First-principles data

- boundary diffusion of Cl in hcp Ru along the (10$\bar{1}$2)[1$\bar{2}$10] symmetric tilt boundary: RPBE (remark: the same calculation in r2SCAN missed its lab check) migration energy of the Cl–vacancy pair on Ru sites along [1$\bar{2}$10] 2.01 eV, migration energy of the Cl–vacancy pair on Ru sites along [10$\bar{1}$$\bar{1}$] 2.66 eV, diffusion barrier of the Cl interstitial or interstitialcy along [1$\bar{2}$10] 0.92 eV, diffusion barrier of the Cl interstitial or interstitialcy along [10$\bar{1}$$\bar{1}$] 3.43 eV